{"formula": "rhombohedral CsO₃Br(11-20)", "sg": "#160", "case": "d_slab = 16.1 Å", "xc": "PBEsol+D3", "electron affinity (EA) [eV]": 1.71}
{"formula": "NH4At", "sg": "P-43m", "xc": "r2SCAN", "electron effective mass [m_e]": 0.23}
{"formula": "monoclinic In₇P₂As₃Sb₂", "sg": "#8", "case": "Al-for-In substitution (Al_{In}) (site 1 of 7), 1 out of 21", "xc": "r2SCAN", "a [angstrom]": 7.549, "b [angstrom]": 4.349, "lattice parameter c [angstrom]": 25.09, "⟨dNN⟩ (dopant site, 4-fold coordination) [angstrom]": 2.583, "ΔV_atom/V_atom [%]": -0.948}
{"formula": "hexagonal Co₃Zn", "sg": "#187", "xc": "MACE-MPA-0 (machine-learned potential)", "bulk modulus B [GPa]": 165}